First-principles data

With SevenNet-0 (machine-learned potential), we obtain for SnNi<sub>2</sub>Ba<sub>2</sub> (C2/c) a G<sub>Hill</sub> of 16.34 GPa, a modulus of elasticity (Hill average) of 43.25 GPa, a Poisson's ratio (Voigt–Reuss–Hill average) of 0.324, a longitudinal sound velocity v<sub>l</sub> (polycrystalline) of 3.139 km s⁻¹, a S-wave velocity of the polycrystalline material of 1.603 km s⁻¹ and an elastic-constant Debye temperature T<sub>D</sub> of 178.9 K.
With PET-OMat-S (machine-learned potential), we obtain for Cu<sub>3</sub>Pt<sub>4</sub>Co (P3m1) a G<sub>Hill</sub> of 73.26 GPa, a modulus of elasticity (Hill average) of 195.1 GPa, an elastic stiffness constant C<sub>11</sub> of 332.8 GPa, an elastic stiffness constant C<sub>12</sub> of 145.6 GPa, an elastic stiffness constant C<sub>13</sub> of 120.8 GPa and an elastic stiffness constant C<sub>33</sub> of 301.3 GPa.
Calculations on ordered Cs<sub>0.5</sub>K<sub>0.5</sub>ZnP (P-3m1) (using the CsKZn<sub>2</sub>As<sub>2</sub> cell parameters) with r2SCAN meta-GGA yield a G<sub>Hill</sub> of 23.93 GPa, a modulus of elasticity (Hill average) of 55.31 GPa, an elastic stiffness constant C<sub>11</sub> of 81.13 GPa, an elastic stiffness constant C<sub>12</sub> of 11.98 GPa and an elastic stiffness constant C<sub>13</sub> of 4.88 GPa.
Calculations on ordered Rb<sub>0.5</sub>K<sub>0.5</sub>GeH<sub>3</sub> (Pm) with PET-OMat-S (machine-learned potential) yield a G<sub>Hill</sub> of 6.63 GPa, a modulus of elasticity (Hill average) of 16.26 GPa, a Poisson's ratio (Voigt–Reuss–Hill average) of 0.226, a longitudinal sound velocity v<sub>l</sub> (polycrystalline) of 2.767 km s⁻¹, a S-wave velocity of the polycrystalline material of 1.646 km s⁻¹ and an elastic-constant Debye temperature T<sub>D</sub> of 204.3 K.
Calculations on Ti2FeN (R-3m) with MACE-MPA-0 (machine-learned potential) (remark: doubtful: it relaxed to a cell whose proportions differ from the given one's by over 8%) yield a G<sub>Hill</sub> of 45.91 GPa, a modulus of elasticity (Hill average) of 125.3 GPa, an elastic stiffness constant C<sub>11</sub> of 302.4 GPa, an elastic stiffness constant C<sub>12</sub> of 109.8 GPa, an elastic stiffness constant C<sub>13</sub> of 69.97 GPa and an elastic stiffness constant C<sub>33</sub> of 287.3 GPa.
Calculations on Co<sub>3</sub>MoSi<sub>2</sub> (P4/mmm) (using the MoRu<sub>3</sub>Si<sub>2</sub> cell parameters) with SevenNet-l3i5 (machine-learned potential) yield a G<sub>Hill</sub> of 17.09 GPa, a modulus of elasticity (Hill average) of 46.95 GPa, an elastic stiffness constant C<sub>11</sub> of 63.30 GPa, an elastic stiffness constant C<sub>12</sub> of 61.34 GPa, an elastic stiffness constant C<sub>13</sub> of 55.38 GPa and an elastic stiffness constant C<sub>33</sub> of 93.71 GPa.
Calculations on ordered Hg<sub>0.5</sub>Zn<sub>0.5</sub>S<sub>0.5</sub>Se<sub>0.5</sub> (R3m) with PET-MAD-S 1.6 (machine-learned potential) yield a G<sub>Hill</sub> of 20.45 GPa, a modulus of elasticity (Hill average) of 54.84 GPa, an elastic stiffness constant C<sub>11</sub> of 85.93 GPa, an elastic stiffness constant C<sub>12</sub> of 41.61 GPa, an elastic stiffness constant C<sub>13</sub> of 39.68 GPa and an elastic stiffness constant C<sub>33</sub> of 104.5 GPa.
With HSE06 hybrid DFT, we obtain for NiYO<sub>2</sub> (P4/mmm) (using the LaNiO<sub>2</sub> cell parameters) (remark: doubtful) a G<sub>Hill</sub> of 30.35 GPa, a modulus of elasticity (Hill average) of 82.44 GPa, an elastic stiffness constant C<sub>11</sub> of 234.8 GPa, an elastic stiffness constant C<sub>12</sub> of 122.7 GPa, an elastic stiffness constant C<sub>13</sub> of -4.40 GPa and an elastic stiffness constant C<sub>33</sub> of 205.0 GPa.